With ωB97M-V/SMD//B3LYP-D4, we obtain for the fourth transition state in the aqueous cleavage of the Si-N bond of Si(NH2)2(OH)-N(SiH3)2 (a cluster model of silicon nitride) by water (helped by H3PO4) (3 further explicit waters, etchant at 1 mol/L, associative path; at this point: H transfer) a Si-N Wiberg bond order (bond to the leaving group) of 0.62, an intrinsic atomic orbital charge on the central Si of 1.75 e and an intrinsic atomic orbital charge on the leaving N of -1.32 e.

Calculations on gaseous Rh(PH3) (name: (phosphine)rhodium) with ωB97X-D3(BJ) yield a zero-point energy of 0.747 eV, a lowest harmonic wavenumber of 407 cm-1 and a highest harmonic wavenumber of 2460 cm-1.

With PBEsol (partly with r2SCAN force constants) + T-matrix and Boltzmann transport, we obtain for the Bi_C defect in 4H-carborundum (4H phase, 1×10²⁰ cm⁻³ defects on C h sites, charge state +1, without free-carrier scattering, orientationally averaged) (remark: the same calculation in r2SCAN missed its lab check on dopants that give free carriers; the defect's scattering is probably a little low; from a small supercell, whose images affect the defect strongly) a lattice thermal conductivity at 300 K (with only the defect's force-constant change) of 261 W/(m K).

With r2SCAN, we obtain for the Y_Si defect in α-trisilicon tetranitride (Wyckoff position 6c, coordinated by 4 N at an average distance of 1.74 Å) a Bader charge of the Y atom (defect charge +2) of 2.13 e, a Bader charge of the Y atom (defect charge 0) of 2.10 e and a Bader charge of the Y atom (defect charge -1) of 2.03 e.

With r2SCAN on r2SCAN+rVV10 geometries, we obtain for a Cl atom (in Cl3Hf; bonded to Hf, and to La of the surface) of the adsorbed product of the step HfCl4 → HfCl3* + Cl* on hexagonal La₂O₃ with a bare (0001) surface (adsorbate coverage of 0.83 per nm²) (remark: the product may have lower forms) a Bader charge of Cl (ground state) of -0.68 e.

With r2SCAN, we obtain for an O atom (bonded to 2 In and 2 Ga; 3.05 Å from the defect) at interstitial H (charge +1; as a hydroxyl; nearest metals Ga at 2.5 Å, Ga at 2.5 Å, Ga at 2.7 Å, Ga at 3.3 Å and Ga at 3.5 Å) in amorphous In-Ga-O with In:Ga = 1:2 (remark: not checked against measurements; a learned potential made the glass; without the cell's charged background, about 0.2 eV higher per unit of positive charge; with the core hole its sign may differ) an initial-state O 1s binding-energy shift (relative to its element's mean in the defect-free film) of 0.06 eV and an initial-state O 1s binding-energy shift (relative to the same atom without the defect) of 0.19 eV.

Calculations on the reaction O-H* + MoCl5 → O-MoCl4* + HCl at a full inhibitor layer of dichlorodimethylsilane (bound by SiMe2Cl2 + H* → SiC2H6Cl* + HCl; 3.6 per nm²), less one molecule per cell, on amorphous Al₂O₃ surface bearing 7.2 OH groups per nm² (1.11 nm² slab cell, gas phase at 10 Pa) with transition-state theory on rev-vdW-DF2//r2SCAN+rVV10 (remark: not checked against measurements; one patch of a glass that a learned potential made; the slab has a lower form; with estimated vibrations) yield a Arrhenius activation energy of the reaction from the adsorbed state (400 °C) of 1.15 eV, a log10 of the rate constant of the reaction from the adsorbed state in s⁻¹ (400 °C) of 3.1, a log10 of the reverse rate constant in s⁻¹ (400 °C) of 11.1 and a log10 of the reaction probability per collision (400 °C) of -10.3.

Calculations on an O atom (bonded to 3 In and 1 Ga; 2.60 Å from the defect) at an O vacancy holding one H (charge +1; as H on metal; the missing O was bonded to 2 In, 1 Ga and 1 Zn; nearest metals In at 2.1 Å, Zn at 2.2 Å, Ga at 2.2 Å, In at 2.8 Å and Ga at 3.3 Å) in a-InGaZnO₄ (cooling rate 3 K/ps) with LAK on r2SCAN geometries (remark: such values missed their lab check; a learned potential made the glass; includes a lasting rearrangement of the glass; the sign means little, as η is near 1) yield a quadrupole coupling C_Q of ¹⁷O of 3.16 MHz.

With scalar-relativistic r2SCAN, we obtain for the P–Tl pair (neutral atoms, isolated) (lowest-energy electronic solution found, vs. two non-interacting atoms) (remark: not checked against measurements; lacks spin-orbit coupling, which matters here) an interaction energy (1.6 Å apart) of 9.402 eV, an interaction energy (1.8 Å apart) of 2.902 eV, an interaction energy (2 Å apart) of 0.160 eV, an interaction energy (2.2 Å apart) of -1.187 eV and an interaction energy (2.4 Å apart) of -1.609 eV.

Calculations on an O vacancy near the interface of Al2O3 on Ge(001) (1.4 Å into the amorphous Al2O3 from interface 1, the upper (001) face of Ge against Al2O3, at a site bonded to 1 Al + 1 Ge) with HSE06 (remark: one site in one model; the carrier is trapped on other atoms nearby; this method missed its lab check) yield an isotropic Ge-73 hyperfine coupling of the atom with the most spin (charge state +1) of -267.6 MHz.

Calculations on aniline adsorbed on bare Rh(111) (coverage 1.01 per nm², intact) with vdW-DF2 yield a shortest bond from adsorbate N to surface Rh of 2.33 Å.

With PBE0-D3(BJ)//ωB97X-D3(BJ), we obtain for the gas-phase dissociative electron attachment e⁻ + BH(OEt) → B(OEt) + H⁻ (remark: not checked against measurements) a thermochemical threshold energy at 0 K of 1.93 eV.

Calculations on a Ga atom (with a share of the trapped electrons; neighbours O at 1.91, 1.94 and 2.02 Å; nearest metal In at 2.91 Å; 1.58 Å from the defect) at an O vacancy (charge 0; the missing O was bonded to 2 In and 1 Ga; nearest metals Ga at 1.6 Å, In at 2.2 Å, In at 2.6 Å, Ga at 3.0 Å and In at 3.6 Å) in amorphous In-Ga oxide (In:Ga = 3:1) with LAK ΔSCF on r2SCAN geometries (remark: not checked against measurements; a learned potential made the glass) yield a core-level Ga 2p binding-energy shift (relative to its element's mean in the defect-free film) of -0.36 eV.

Calculations on Zn on Ga's site in beta-Ga2O3 in C2/m (in its lowest form at each charge) with HSE06 (remark: the supercell may bias an open shell's anisotropy; a charge isn't stable at this strain; not checked against measurements) yield a change in formation energy at +2% biaxial strain in the (001) plane (charge 0) of -115 meV.

With LC-ωPBE-D3(BJ)/SMD//B3LYP-D4, we obtain for the aqueous cleavage of the Si-C bond of Si(OH)3-CH2SiH3 (a cluster model of SiC or SiCO) by F⁻ (no further explicit waters, etchant at 1 mol/L, associative path) (remark: this method missed its lab check; the change with temperature is unreliable; B3LYP-D4 and ωB97M-V disagree, so the saddle may be misplaced; with so few waters the separated reactants lie too high, so the etchant seems too reactive) a log10 of the Eyring rate per bond in s⁻¹ (80 °C, 1 mol/L of etchant) of -2.6.

Calculations on the reaction Hf(NMe2)4 → Hf(NMe2)3* + NMe2* (Hf(NMe2)4 = tetrakis(dimethylamido)hafnium) at a full inhibitor layer of p-toluidine (bound by toluidine → C7H8N* + ½ H2; 2.0 per nm²) on bare (110) face of tungsten (lateral cell area: 1.48 nm²) with r2SCAN+rVV10 (remark: an unconfirmed saddle; the inhibitors move aside, over an unknown barrier) yield a Bader charge of the reacting W atom at the transition state of 0.30 e, a Bader charge of the reacting Hf atom at the transition state of 2.43 e and a Bader charge of the reacting N atom at the transition state of -1.18 e.

With PBEsol ΔSCF on r2SCAN+rVV10 geometries, we obtain for an N atom (in C3H10N, which has no bond to the surface; bonded to 2 H and 2 C; donating 2 H bonds to O) of reacted HNEtMe (turned into C3H10N (with H from the slab, with no bond to the surface)) on amorphous SiO₂ bearing 4.1 OH groups per square nanometer (adsorbate coverage of 0.69 per nm²) (remark: its lab check passed, but had no case like this; one small patch, and a learned potential made the glass; the surface is metastable, as it has a lower form; other products may be lower) a core-level N 1s binding energy (from the vacuum level of the adsorbate-free surface, calibrated to one measured line) of 406.80 eV.

With r2SCAN+rVV10, we obtain for the reaction CH3* + H* → CH4(g) (recombinative desorption) at two bonded surface atoms (Ga-CH3 and N-H) on otherwise clean (101̄0) surface of GaN subjected to −3.0% strain in the surface plane (1.24 nm² slab cell) (remark: not checked against measurements) a reaction energy (to the separated products) of 1.74 eV, a reaction energy (to the adsorbed products, before desorption) of 1.47 eV and a desorption energy of the gaseous product of 0.28 eV.

With r2SCAN, we obtain for an In atom (bonded to 5 O; 3.96 Å from the defect) at an O vacancy (charge +2; the missing O was bonded to 1 In and 3 Zn; nearest metals In at 2.3 Å, Zn at 2.4 Å, Zn at 2.5 Å, Zn at 2.7 Å and Zn at 3.3 Å) in amorphous In-Zn oxide (In:Zn = 1:2) (remark: such values missed their lab check, which had only other elements; a learned potential made the glass) a quadrupole coupling C_Q of ¹¹⁵In of 207 MHz and a field-gradient asymmetry η of 0.79.

With transition-state theory on optB88-vdW//r2SCAN+rVV10, we obtain for the reaction acetone → C3H6O* (in which its C bonds to the surface's N) on bare TiN(100) slab (1.16 nm² slab cell, gas phase at 10 Pa) (remark: r2SCAN+rVV10 missed its lab check on sticking probabilities; with estimated vibrations) a log10 of the rate constant of the reaction from the adsorbed state in s⁻¹ (250 °C) of 8.2.

Calculations on the reaction O-H* + Mo(C6H6)2 → O-Mo(C6H6)(C6H6·H)* on Cu2O(100) with 5.6 bridging OH per nm² (a model of copper's native oxide) (1.43 nm² cell) with r2SCAN+rVV10 (remark: this method missed its lab check on barriers; a lower path may exist; a structure isn't fully relaxed) yield a transition-state energy (relative to the separated reactants) of 0.48 eV.

Calculations on CH₃C(CH₂)CH₃* on γ-TiAl(110) with Al termination with rev-vdW-DF2 yield a longest C-C bond length within the adsorbate of 1.50 Å.

With r2SCAN+rVV10, we obtain for Si in place of Al at the 180° domain wall on (10-10) in wurtzite AlN (the zigzag inversion boundary IDB*, at +2% biaxial strain across the polar axis, charge +1, one defect per 93 Å² of wall) a shortest bond of Si (at its best place at the wall) of 1.78 Å, a Bader charge of Si (at its best place at the wall) of 3.15 e, a shortest bond of Si (in its preferred domain) of 1.78 Å and a Bader charge of Si (in its preferred domain) of 3.14 e.

With LAK + Boltzmann transport with a constant mean free path, we obtain for hexagonal molybdenum monophosphide (relaxed using the r2SCAN functional) (remark: the same calculation in r2SCAN missed its lab check; the mean Hall coefficient's sign depends on the scattering that is assumed) an ordinary weak-field Hall coefficient at 295 K (negative if electron-like) (field along a) of 1.74 ×10⁻¹⁰ m³/C, an ordinary weak-field Hall coefficient at 295 K (negative if electron-like) (field along c) of -2.52 ×10⁻¹⁰ m³/C and an ordinary weak-field Hall coefficient at 295 K (negative if electron-like) (averaged over directions) of 0.323 ×10⁻¹⁰ m³/C.